Computed values

sodium metaniobate (NaNbO3) [R3m]; DFT-LDA (remark: doubtful: the cell is unstable against strain in DFT); stiffness matrix element C11 264.9 GPa; stiffness matrix element C12 135.8 GPa; stiffness matrix element C13 125.1 GPa; stiffness matrix element C33 241.4 GPa; stiffness matrix element C44 -29.93 GPa
PdNi3 [C2/m]; MEAM (force field) (remark: without LO-TO splitting); highest optical phonon frequency at Γ 283 1/cm